crystal & space group & system & method & remark & specific surface energy [J m⁻²] \\
\hline
CaSnSiO5 & C2/c & (100) surface & r²SCAN & - & 0.84 \\
galena (PbS) & Fm-3m & (210) surface & r²SCAN & - & 0.28 \\
(101)-oriented scheelite-type BaMoO$_{4}$ surface & - & - & r2SCAN+U+rVV10 & - & 0.68 \\
(101)-oriented CaAg$_{8}$Mg$_{15}$Ga$_{8}$Te$_{32}$ surface & I$\bar{4}$ & - & r²SCAN & - & 0.39 \\
ZnBeSe2 & I-42d & (102) surface & r²SCAN & - & 0.48 \\
(111)-oriented chalcopyrite BeGeAs$_{2}$ surface & - & - & r²SCAN & may be polar & 1.04 \\
Y2Ni15Cu2 & R-3m & (10-10) surface & r²SCAN & - & 2.16 \\
(10$\bar{1}$3)-oriented Ti$_{3}$NbAl$_{2}$ surface & P$\bar{3}$m1 & - & r²SCAN & - & 2.18 \\
(100)-oriented Y$_{6}$Co$_{2}$In surface & Immm & - & r²SCAN & - & 1.11 \\
(010)-oriented Y$_{2}$Se$_{3}$ surface & Fddd & - & r²SCAN & - & 0.49 \\
(11$\bar{2}$0)-oriented Zr$_{2}$CoAl$_{3}$ surface & R$\bar{3}$m & - & r²SCAN & - & 1.95 \\
(011)-oriented Y$_{5}$Si$_{4}$ surface & P2$_{1}$/c & - & r²SCAN & - & 1.21 \\
(0001)-oriented KCaPt$_{6}$B$_{2}$ surface & P6/mmm & - & r2SCAN+rVV10 & - & 1.45 \\
(001)-oriented TaPd surface & P4/nmm & - & r²SCAN & - & 1.95 \\
YCuTe2 & P2/m & (100) surface & r²SCAN & - & 0.12 \\
(310)-oriented MgTi$_{4}$N$_{5}$ surface & I4/m & - & r²SCAN & - & 1.45 \\
(001)-oriented TbOBr surface & P4/nmm & - & r²SCAN & - & 0.04 \\
(010)-oriented DyMnOs surface & Cmcm & - & r²SCAN & - & 1.67 \\
(111)-oriented Ta$_{3}$Pd surface & Pm$\bar{3}$n & - & r²SCAN & - & 2.61 \\
(110)-oriented Mg$_{2}$HgSe$_{3}$ surface & Cmc2$_{1}$ & - & r2SCAN+rVV10 & - & 0.43 \\
(112)-oriented Ti$_{4}$ZnAl$_{11}$ surface & P4/mmm & - & r²SCAN & - & 1.49 \\
(010)-oriented Mg$_{3}$MoN$_{4}$ surface & Pmn2$_{1}$ & - & r²SCAN & - & 1.22 \\
(001)-oriented Nb$_{5}$Se$_{2}$ surface & I4/mmm & - & vdW-DF3-opt2 & - & 0.26 \\
(102)-oriented CuHg$_{2}$AlSe$_{4}$ surface & I$\bar{4}$ & - & r²SCAN & may be polar & 0.44 \\